DFT results

We ran HSE06 ΔSCF on r2SCAN+rVV10 geometries on a C atom (in C4H11HfO2; bonded to 3 H and C; one of 2 alike) of the adsorbed product of the step O-Hf(OEt)3* → O-HfH(OEt)2* + MeCH=O (earlier: Hf(OEt)4 monomer binds at O-H and loses OEt as EtOH) on (101) surface of α-cristobalite SiO<sub>2</sub> with a single-silanol density of 4.9 nm⁻² (adsorbed at a surface density of 0.61 × 10¹⁴ per cm²) (remark: not checked against measurements; the product may have lower forms) and found that its core-level C 1s binding-energy shift (relative to C bonded to 3 H and C in gaseous Hf(OEt)4) is -0.08 eV.

When a C atom (in C4H12N2Zr; bonded to 3 H and N; one of 4 alike) of the adsorbed product of the step O-H* + O-Zr(NMe2)3* → (O)2Zr(NMe2)2* + HNMe2 (earlier: Zr(NMe2)4 binds at O-H and loses NMe2 as HNMe2) on hydroxylated (-111) face of monoclinic-phase HfO<sub>2</sub> bearing 2.3 terminal and 2.3 bridging OH groups per square nanometer (adsorbed at a surface density of 0.76 × 10¹⁴ per cm²) is calculated with HSE06 ΔSCF on r2SCAN+rVV10 geometries (remark: not checked against measurements; the product may have lower forms), the C 1s XPS binding-energy shift referenced to the 8-atom mean for C bonded to 3 H and N in gaseous Zr[N(CH3)2]4 is -0.40 eV.